Calculations on KSc4B4O2N in P-3m1 with r²SCAN yield an E_form of -1.75 eV/atom.